DFT results

CrCoIr2 [P4/mmm] by DFT (PBEsol) (remark: doubtful: the cell and its end members may not have kept one structure) → mixing enthalpy with respect to Pm-3m CrIr3 and Pm-3m CrCo3 -11.04 meV/atom